Crystal, Space group, Case, Theory, Remark, Result
Nb2SnBaO8, C2/m, "(100) face, 13.5 Å film", r²SCAN, -, theoretical band gap 1.93 eV
WNbB, Cmcm, -, PET-OMAD-S (machine-learned potential), -, shear modulus (Hill average) 140.9 GPa; Young's modulus (Hill average) 357.1 GPa; Poisson's ratio (Hill average) 0.268; longitudinal speed of sound in a polycrystal 5.955 km/s; transverse speed of sound in a polycrystal 3.355 km/s; elastic Debye temperature 476.0 K
ordered Mg0.25Zn0.75Se0.25Te0.75, Pmm2, -, GGA-PBEsol, -, volume 27.6 Å³/atom
zircon-type CrNdO4, -, "(110) face, 5.1 Å film", SOGGA, -, density of states within about 0.2 eV of the Fermi level 0.922 states/eV per atom; spin polarisation near the Fermi level 99.90 %; largest spin moment on one atom 2.972 μB
Al4CuIr3, P4/mmm, "(110) face, 10.5 Å film", GGA-PBEsol, -, work function 5.02 eV
Pt4MoV, Pmmm, -, PET-OMat-S (machine-learned potential), -, volume 15.0 Å³/atom
Co3Mn2Ta, Cmmm, "(010) face, 18.5 Å film", GGA-PBEsol, -, work function 4.74 eV
Zn6TiZr5, Cmmm, -, LDA, -, density of states within about 0.4 eV of the Fermi level 0.587 states/eV per atom
Sc3Ir2Co, P-3m1, "neutral Ir vacancy (site 2 of 3), 36-atom cell", GGA-PBEsol, -, density of states within about 0.4 eV of the Fermi level 0.424 states/eV per atom; net spin moment of the cell 0.000 μB; largest spin moment on one atom 0.000 μB
ordered Cd0.5Hg0.5S0.25Te0.75, P3m1, -, r²SCAN, -, theoretical gap between filled and empty levels 0.000 eV
In3AgLa2, P3m1, -, GGA-PBEsol, -, density of states within about 0.2 eV of the Fermi level 0.271 states/eV per atom; shear modulus (Hill average) 36.14 GPa; Young's modulus (Hill average) 90.59 GPa; elastic constant C11 117.4 GPa; elastic constant C12 54.04 GPa; elastic constant C13 37.78 GPa
PdSc2Si2, -, "(100)-cut slab, about 13 Å thick (on the ordered crystal's own axes), with Lu for the outermost Sc", GGA-PBEsol, -, work function 3.47 eV
Co2Si, Pnma, "Fe substituting for Si, 12.5% Fe", HSE, doubtful: the cell isn't fully relaxed, density of states within about 0.4 eV of the Fermi level 0.167 states/eV per atom; spin polarisation near the Fermi level 34.96 %; net spin moment of the cell 26 μB; largest spin moment on one atom 3.328 μB
LaN2, I4/mmm, "C-on-N substitution, 2.5% C", HSE03, "doubtful: the cells may differ in a second way, such as a distortion that only some of them made, so their differences needn't come from the stated change", density of states within about 0.4 eV of the Fermi level 0.412 states/eV per atom
Tl2Sn2S3, C2/c, "neutral Sn vacancy, 28-atom cell, from the pure elements", LDA, doubtful: it includes the strain energy of another functional's geometry, formation energy 1.49 eV
PtRh2, P-3m1, "(0001) face, 13.2 Å film", TM, -, work function 5.27 eV
Ag2Cu, P4/mmm, "neutral He interstitial, 24-atom cell", r²SCAN, -, density of states within about 0.4 eV of the Fermi level 0.245 states/eV per atom
Ni3Pt3Ge2Si4, Pmm2, "As-on-Si substitution (site 3 of 4), 1 in 16", r²SCAN, -, density of states within about 0.4 eV of the Fermi level 0.291 states/eV per atom
GeSbTe3, R3m, "sheet, 3 layers", rVV10, -, density of states within about 0.2 eV of the Fermi level 0.636 states/eV per atom
Hf2ZrN2, R3m, -, GGA-PBEsol, -, bulk modulus 201 GPa
Ge3O4, Pbam, "(010) face, 16.7 Å film", GGA-PBEsol, -, ionization energy 5.85 eV
Cs3Li2Br5, Imm2, "neutral Li interstitial, 30-atom cell", HSE, -, largest shift of a host atom 1.205 Å
AuIr2Ta2, P4/mbm, -, LDA, -, density of states within about 0.4 eV of the Fermi level 0.609 states/eV per atom
PtIrZr4, P4/mcc, "neutral Ir vacancy, 24-atom cell, from the pure elements", HSE, doubtful: it includes the strain energy of another functional's geometry, formation energy 3.87 eV